Calculated properties

single Rh adatom on TiN(111), with a full layer of O in the places of the next N, and H on one O in three, prior to any reaction with the substrate; RPBE (remark: the same calculation in r2SCAN+rVV10 missed its lab check; rests on an intact structure that is metastable against reacting with the surface; an idealized termination); binding energy against the free atom (positive if bound) 1.11 eV
W monomer on monolayer MoTe$_{2}$, prior to any reaction with the substrate; HSE06+D3(BJ)//r2SCAN+rVV10 (remark: the same calculation in r2SCAN+rVV10 missed its lab check; an atom lies within the surface; rests on an intact structure that is metastable against reacting with the surface); binding energy against the free atom (positive if bound) 5.61 eV
Sn/W(110) (single adatom), prior to any reaction with the substrate; RPBE (remark: the same calculation in r2SCAN+rVV10 missed its lab check); binding energy against the free atom (positive if bound) 3.89 eV
Al/Mo(110) (single adatom), prior to any reaction with the substrate; RPBE (remark: the same calculation in r2SCAN+rVV10 missed its lab check); binding energy against the free atom (positive if bound) 3.54 eV